At the PBEsol ΔSCF on r²SCAN+rVV10 geometries level, a surface Hf atom (bonded to 3 O, 4 F and H; 2.2 Å below the adsorbate-free surface's top heavy atom) beside intact adsorbed ZnEt2 on fluorinated monoclinic HfO2(-111), with 18.3 F per nm² (coverage 0.76 per nm²) (remark: its lab check passed, but had no case like this; the surface is metastable, as it has a lower form; a bond of the surface opens; less sure, as electrons probably drifted into a level that the hole pulls down; less sure for a transition metal in a compound) shows a Hf 4f7/2 chemical shift referenced to the substrate's own Hf 4f7/2 line of 0.75 eV.